Calculations on rhombohedral Ag2LaLi [R-3m, rhombohedral] with PET-OMAD-S (machine-learned potential) yield an atomic volume of 23.0 A^3/atom.
With DFT-PBEsol, we obtain for orthorhombic silicon carbide [Imm2, orthorhombic] (at 8 GPa) (remark: doubtful: the gap is so narrow that the bands may be crossed or inverted) a theoretical lowest direct bandgap of 1.495 eV. As measured, SiC (cubic, F-43m) at ambient pressure has a smallest direct gap of 6.0 eV (300 K).
Calculations on tetragonal VZrTi2Ge2 [P-4m2, tetragonal] with DFT (LDA) yield a theoretical bandgap of 0.00 eV.
With DD-RSH-CAM, we obtain for orthorhombic Sc4Se3SCl4 [Fmm2, orthorhombic] (-2% biaxial strain in the (001) plane) a theoretical lowest direct bandgap of 2.946 eV.